| crystal | system | method | remark | result |
|---|---|---|---|---|
| OH-terminated amorphous SiO2 (4.1 OH nm⁻²) | N atom (bonded to 2 C and Al) of intact adsorbed Al(NMe2)3, θ = 0.69 nm⁻² | r2SCAN ΔSCF on r2SCAN+rVV10 geometries | its lab check passed, but had no case like this; one small patch, and a learned potential made the glass; the surface is metastable, as it has a lower form; at best metastable, as a reacted form is lower | N 1s core-electron binding energy (CEBE) from the adsorbate-free substrate's vacuum level on a scale anchored to one measured line 403.30 eV |
| amorphous Si3N4 with 4.3 NH2 and 4.3 NH per nm² | surface N atom (bonded to 3 H and Si; donating an H bond to F, donating 2 H bonds to N; 0.9 Å below the adsorbate-free surface's top heavy atom) beside reacted MoF6 (split into F5Mo (on N) and F (on Si)), coverage 0.86 per nm² | r2SCAN ΔSCF on r2SCAN+rVV10 geometries | its lab check passed, but had no case like this; one small patch, and a learned potential made the glass; the surface is metastable, as it has a lower form; other products may be lower | N 1s core-electron binding energy (CEBE) from the adsorbate-free substrate's vacuum level on a scale anchored to one measured line 404.38 eV; N 1s core-level shift with respect to the substrate line 3.36 eV; ΔBE_initial(N 1s) vs. substrate peak 2.41 eV; final-state contribution to the N 1s core-level shift relative to the substrate peak 0.95 eV |
| OH-terminated amorphous InGaZnO4 (6.9 OH nm⁻²) | N atom (bonded to 2 C and Zr, and to Ga of the surface; N-C 1.47 Å, N-Zr 2.35 Å, N-surface Ga 2.16 Å) of intact adsorbed ZrCp(NMe2)3, θ = 0.86 nm⁻² | r2SCAN ΔSCF on r2SCAN+rVV10 geometries | its lab check passed, but had no case like this; one small patch, and a learned potential made the glass; the surface is metastable, as it has a lower form; at best metastable, as a reacted form is lower | N 1s core-electron binding energy (CEBE) from the adsorbate-free substrate's vacuum level on a scale anchored to one measured line 403.10 eV |
| H_fcc/Ru(0001) at θ_H = 1 | N atom (bonded to 3 Ru of the surface) of adsorbed atomic N, θ = 0.99 nm⁻² | PBEsol ΔSCF on r2SCAN+rVV10 geometries | at best metastable, as a reacted form is lower; a bond of the surface opens | E_B(N 1s) (E_F = 0, calibrated to one experimental line) 396.82 eV |